First-principles data

Q: What does LAK give for monoclinic LiAgIn$_2$Se$_2$S$_2$ (space group C2, no. 5) (remark: doubtful: it includes the strain energy of another functional's geometry)?
A: The enthalpy of mixing ΔH$_{mix}$ from the I-4 end members LiAgIn$_2$S$_4$ and LiAgIn$_2$Se$_4$ is 4.672 meV per atom.